Simulation summary

Task: estimate the r2SCAN+rVV10 result for Ti–Zr–O glass (29.3 at.% Ti, 4 at.% Zr and 66.7 at.% O) (remark: a learned potential made the glass).
Answer: density 4.102 g/cm³, Young's modulus 133 GPa, mean coordination of the cations 5.77, mean bond length 1.972 Å and formation energy -3.34 eV/atom

Task: estimate the r2SCAN+rVV10 result for SbTeSe glass (atomic ratio Sb:Te:Se = 5:56:39) (remark: a learned potential made the glass).
Answer: density 5.367 g/cm³, Young's modulus 18.3 GPa, mean coordination 2.25, mean bond length 2.683 Å and formation energy 0.0808 eV/atom

Q: What does r2SCAN+rVV10 give for Si–Zr–O–N glass (34.6 at.% Si, 6.6 at.% Zr, 11.8 at.% O and 47.1 at.% N) (remark: a learned potential made the glass)?
A: The density is 3.397 g/cm³, the Young's modulus is 189 GPa, the mean coordination of the cations is 4.23, the mean bond length is 1.809 Å and the formation energy is -1.50 eV/atom.

Q: What does r2SCAN+rVV10 give for Al–B–Ti–O glass (28.1 at.% Al, 9.5 at.% B, 2 at.% Ti and 60.4 at.% O) (remark: a learned potential made the glass)?
A: The density is 2.976 g/cm³, the Young's modulus is 131 GPa, the mean coordination of the cations is 4.36, the mean bond length is 1.750 Å and the formation energy is -3.04 eV/atom.

Q: What does r2SCAN meta-GGA give for glassy FeCoB (atomic ratio Fe:Co:B = 66:22:12) (remark: a learned potential made the glass)?
A: The density is 7.729 g/cm³, the mean coordination is 12.6, the mean bond length is 2.505 Å and the formation energy is 0.0414 eV/atom.

Task: estimate the r2SCAN+rVV10 result for Nb–La–Hf–O glass (16.5 at.% Nb, 14.5 at.% La, 2 at.% Hf and 67 at.% O) (remark: a learned potential made the glass).
Answer: density 5.775 g/cm³, Young's modulus 84.1 GPa, mean coordination of the cations 6.67, mean bond length 2.260 Å and formation energy -3.36 eV/atom

Q: What does r2SCAN+rVV10 give for amorphous Si55B36Zr9 oxide (remark: a learned potential made the glass)?
A: The density is 2.302 g/cm³, the Young's modulus is 46.3 GPa, the mean coordination of the cations is 3.75, the mean bond length is 1.595 Å and the formation energy is -2.87 eV/atom.

Task: estimate the r2SCAN meta-GGA result for glassy CaTiMgW (atomic ratio Ca:Ti:Mg:W = 66:20:8:6) (remark: a learned potential made the glass).
Answer: density 2.342 g/cm³, mean coordination 12.2, mean bond length 3.611 Å and formation energy 0.206 eV/atom

Q: What does r2SCAN+rVV10 give for amorphous Ta52La25Nb23 oxide (remark: a learned potential made the glass)?
A: The density is 6.664 g/cm³, the Young's modulus is 77.5 GPa, the mean coordination of the cations is 6.21, the mean bond length is 2.138 Å and the formation energy is -3.19 eV/atom.

Q: What does r2SCAN+rVV10 give for amorphous Sb40Se45Te10S5 (remark: a learned potential made the glass)?
A: The density is 5.227 g/cm³, the Young's modulus is 19.8 GPa, the mean coordination is 2.61, the mean bond length is 2.677 Å and the formation energy is -0.166 eV/atom.

Task: estimate the r2SCAN meta-GGA result for glassy CaTiB (atomic ratio Ca:Ti:B = 70:25:5) (remark: a learned potential made the glass).
Answer: density 1.922 g/cm³, mean coordination 12.0, mean bond length 3.610 Å and formation energy 0.170 eV/atom

Q: What does r2SCAN+rVV10 give for amorphous Si58B26Al8Zr8 oxide (remark: a learned potential made the glass)?
A: The density is 2.466 g/cm³, the Young's modulus is 57.6 GPa, the mean coordination of the cations is 3.90, the mean bond length is 1.637 Å and the formation energy is -2.91 eV/atom.

Task: estimate the r2SCAN+rVV10 result for Ta–Ti–O glass (22.2 at.% Ta, 7.4 at.% Ti and 70.4 at.% O) (remark: a learned potential made the glass).
Answer: density 6.880 g/cm³, Young's modulus 97.4 GPa, mean coordination of the cations 5.60, mean bond length 1.949 Å and formation energy -3.09 eV/atom

Task: estimate the r2SCAN+rVV10 result for GeTeSe glass (atomic ratio Ge:Te:Se = 28:48:24) (remark: a learned potential made the glass).
Answer: density 5.023 g/cm³, Young's modulus 19.1 GPa, mean coordination 2.60, mean bond length 2.570 Å and formation energy -0.0326 eV/atom

Task: estimate the r2SCAN+rVV10 result for amorphous Si5Te50S45 (remark: a learned potential made the glass).
Answer: density 4.251 g/cm³, Young's modulus 16.2 GPa, mean coordination 2.27, mean bond length 2.493 Å and formation energy 0.0203 eV/atom

Q: What does r2SCAN+rVV10 give for Si–Al–Zr–O glass (23.4 at.% Si, 6.5 at.% Al, 4.5 at.% Zr and 65.6 at.% O) (remark: a learned potential made the glass)?
A: The density is 2.690 g/cm³, the Young's modulus is 70.1 GPa, the mean coordination of the cations is 4.19, the mean bond length is 1.718 Å and the formation energy is -3.05 eV/atom.

Task: estimate the r2SCAN+rVV10 result for GePTeS glass (atomic ratio Ge:P:Te:S = 5:14:45:36) (remark: a learned potential made the glass).
Answer: density 4.190 g/cm³, Young's modulus 18.2 GPa, mean coordination 2.34, mean bond length 2.446 Å and formation energy -0.0150 eV/atom

Task: estimate the r2SCAN+rVV10 result for AsSbTeSe glass (atomic ratio As:Sb:Te:Se = 46:24:25:5) (remark: a learned potential made the glass).
Answer: density 5.503 g/cm³, Young's modulus 26.6 GPa, mean coordination 2.77, mean bond length 2.667 Å and formation energy 0.0704 eV/atom

Task: estimate the r2SCAN+rVV10 result for Ge₃PSe₆ glass (remark: a learned potential made the glass).
Answer: density 4.089 g/cm³, Young's modulus 19.0 GPa, mean coordination 2.70, mean bond length 2.370 Å and formation energy -0.149 eV/atom

Q: What does r2SCAN+rVV10 give for GaTeS glass (atomic ratio Ga:Te:S = 8:56:36) (remark: a learned potential made the glass)?
A: The density is 4.727 g/cm³, the Young's modulus is 19.9 GPa, the mean coordination is 2.29, the mean bond length is 2.533 Å and the formation energy is -0.0306 eV/atom.

Task: estimate the r2SCAN+rVV10 result for amorphous Ge27Ag15S58 (remark: a learned potential made the glass).
Answer: density 3.860 g/cm³, Young's modulus 28.7 GPa, mean coordination 3.23, mean bond length 2.377 Å and formation energy -0.215 eV/atom

Task: estimate the r2SCAN+rVV10 result for GeSiSe glass (atomic ratio Ge:Si:Se = 26:29:45) (remark: a learned potential made the glass).
Answer: density 3.870 g/cm³, Young's modulus 32.4 GPa, mean coordination 3.09, mean bond length 2.388 Å and formation energy -0.146 eV/atom

Task: estimate the r2SCAN+rVV10 result for Hf–Ti–Lu–O glass (17.4 at.% Hf, 11.9 at.% Ti, 4.8 at.% Lu and 65.9 at.% O) (remark: a learned potential made the glass).
Answer: density 7.785 g/cm³, Young's modulus 152 GPa, mean coordination of the cations 6.30, mean bond length 2.082 Å and formation energy -3.60 eV/atom

Task: estimate the r2SCAN+rVV10 result for amorphous B62Al30Zn8 oxide (remark: a learned potential made the glass).
Answer: density 2.456 g/cm³, Young's modulus 58.8 GPa, mean coordination of the cations 3.52, mean bond length 1.583 Å and formation energy -2.65 eV/atom

Task: estimate the r2SCAN meta-GGA result for glassy TiCuMgB (atomic ratio Ti:Cu:Mg:B = 55:12:7:26) (remark: a learned potential made the glass).
Answer: density 4.669 g/cm³, mean coordination 11.7, mean bond length 2.672 Å and formation energy -0.191 eV/atom

Q: What does r2SCAN meta-GGA give for glassy ZrNbWSi (atomic ratio Zr:Nb:W:Si = 53:9:5:33) (remark: a learned potential made the glass)?
A: The density is 6.489 g/cm³, the mean coordination is 11.9, the mean bond length is 3.022 Å and the formation energy is -0.471 eV/atom.

Q: What does r2SCAN+rVV10 give for GeAsSeS glass (atomic ratio Ge:As:Se:S = 50:12:16:22) (remark: a learned potential made the glass)?
A: The density is 4.391 g/cm³, the Young's modulus is 40.4 GPa, the mean coordination is 3.13, the mean bond length is 2.419 Å and the formation energy is -0.0809 eV/atom.

Q: What does r2SCAN+rVV10 give for Zn–Hf–Sn–In–O glass (18.8 at.% Zn, 9.6 at.% Hf, 9.2 at.% Sn, 2.4 at.% In and 60 at.% O) (remark: a learned potential made the glass)?
A: The density is 7.164 g/cm³, the Young's modulus is 121 GPa, the mean coordination of the cations is 5.36, the mean bond length is 2.063 Å and the formation energy is -2.25 eV/atom.

Q: What does a learned potential give for GaGeAsS glass (atomic ratio Ga:Ge:As:S = 14:32:14:40)?
A: The density is 3.892 g/cm³, the number density is 41.61 atoms/nm³ and the mean coordination is 3.171.

Task: estimate the r2SCAN+rVV10 result for amorphous Si55Al45 oxynitride with 20% N (remark: a learned potential made the glass).
Answer: density 2.740 g/cm³, Young's modulus 121 GPa, mean coordination of the cations 4.18, mean bond length 1.738 Å and formation energy -2.61 eV/atom

Q: What does r2SCAN+rVV10 give for GeAsSe glass (atomic ratio Ge:As:Se = 29:5:66) (remark: a learned potential made the glass)?
A: The density is 4.171 g/cm³, the Young's modulus is 15.4 GPa, the mean coordination is 2.62, the mean bond length is 2.385 Å and the formation energy is -0.183 eV/atom.

Q: What does r2SCAN+rVV10 give for Ti–Pb–O glass (26.7 at.% Ti, 9.9 at.% Pb and 63.4 at.% O) (remark: a learned potential made the glass)?
A: The density is 5.509 g/cm³, the Young's modulus is 83.9 GPa, the mean coordination of the cations is 5.70, the mean bond length is 2.114 Å and the formation energy is -2.92 eV/atom.